Simulation summary

Within DFT-HSE06, vanadium on the Si site in alpha-quartz silicon(IV) oxide (charge -1, spin 1, about C2 symmetry, nucleus: O with 2 Si at 1.61 to 1.63 Å, 4.04 Å from the atom with the most spin, mean of 2 alike) is found to have a smallest-magnitude principal value of the ¹⁷O hyperfine tensor of -0.15 MHz, an intermediate-magnitude principal value of the ¹⁷O hyperfine tensor of -0.17 MHz, a ¹⁷O principal hyperfine coupling constant (largest in magnitude) of -0.79 MHz and a core spin-polarisation contribution to A_iso(¹⁷O) of 0.04 MHz.

An O atom (bonded to 3 In; to 3 In and 1 Ga without the defect; 3.22 Å from the defect) at an O vacancy holding two H (charge +2; as one H on metal and a hydroxyl; the missing O was bonded to 3 In and 1 Zn; nearest metals In at 2.1 Å, In at 2.1 Å, In at 2.6 Å, Zn at 2.7 Å and In at 3.6 Å) in a-InGaZnO (In:Ga:Zn = 5:1:3) was studied in DFT-r2SCAN (remark: such values missed their lab check; a learned potential made the glass; includes a lasting rearrangement of the glass), where its ¹⁷O quadrupole coupling constant (C_Q) equals 2.53 MHz and its η (EFG) equals 0.78.

Within optB88-vdW//rev-vdW-DF2, the reaction TaI5* + AlCl2* → TaI4* + AlCl2I* on Al-terminated Al3Ta(110) (remark: this method puts whole depositions too far uphill) is found to have an energy of reaction with all species adsorbed separately of -1.67 eV.

C15 ScAl2 (Fd-3m) was studied in rev-vdW-DF2, where its mean atomic volume equals 18.0 Å^3/atom.